First-principles data

Compound, Symmetry, Functional, Energy of formation [eV per atom], expt.
tetragonal SnNi₉Hf₂, P4/mmm, r²SCAN, -0.4, -
monoclinic RhF₃, C2/c, r²SCAN, -1.7, RhF3 (R-3c): formation enthalpy -143.6 kcal/mol (298 K)
orthorhombic Ga₉Ir₃Eu₂, Cmcm, r²SCAN, -0.7, -
rhombohedral Sn₄SbP₂, R3̄m, r²SCAN+rVV10, 0.0, -
monoclinic Pd₃CuAg₄O₈, C2/m, r²SCAN, -0.4, -
tetragonal AgCe₂CsS₅, I4/mcm, r²SCAN+rVV10, -1.7, -
monoclinic PaCe₂Cs₂S₆, C2/m, r²SCAN+rVV10, -2.1, -
tetragonal TaCu₂Ge, P4/mmm, r²SCAN, -0.1, -
Mg4Au2Ga5, P2/m, r²SCAN, -0.3, -
Sr3Ni, Pnma, r²SCAN, 0.1, -
cubic Au₂CuMn, Fm3̄m, r²SCAN, -0.2, -
monoclinic Nb₂FeS₆, C2/m, r²SCAN+rVV10, -0.9, -
Mn2SnS6, C2/m, r²SCAN+rVV10, -0.7, -
tetragonal In₂PdTi₃, P4/mmm, r²SCAN, -0.4, -
rhombohedral Pd₁₂Fe₆V, R3̄, r²SCAN, -0.1, -
monoclinic CrMnLaCaO₆, Pc, r²SCAN+U, -2.9, -
tetragonal Re₂Cs₃OF₁₀, I4/mmm, r²SCAN, -2.7, -
KAgPu2Cl8, P2/m, r²SCAN+U, -2.1, -
triclinic PuAuF₆, P1̄, r²SCAN, -2.8, -
orthorhombic PtCoVNb, Pmmm, r²SCAN, -0.3, -
tetragonal TaK₂CsO₄, I4̄2m, r²SCAN, -2.4, -
KCO, I4/mmm, r²SCAN, -0.9, -
CuIn, Cmcm, r²SCAN, 0.0, -
cubic Cs₃N₄H₁₅, I4̄3d, r²SCAN, -0.3, -